Calculated properties

compound & case & method & remark & transition-state energy (relative to the separated reactants) [eV] & activation barrier (from the adsorbed state) [eV] \\
\hline
amorphous Si$_{3}$N$_{4}$ with surface densities of 4.3 NH$_{2}$ and 4.3 NH per nm² & reaction [C4H7O2]* + HfCp(NMe2)3 → NMe2* + [C4H7O2]Hf(C5H5)(NMe2)2 (HfCp(NMe2)3 = (cyclopentadienyl)tris(dimethylamido)hafnium) at a full inhibitor layer of butanoic acid (bound by nPrCOOH + NH2* → C4H7O2* + NH3; 4.3 per nm²), supercell area of 1.16 nm² & r2SCAN+rVV10 & not checked against measurements; from a constrained structure, not a true saddle; its edge-sharing tetrahedra may be unusually reactive; one patch of a glass that a learned potential made; the slab has a lower form & 5.82 & 6.71 \\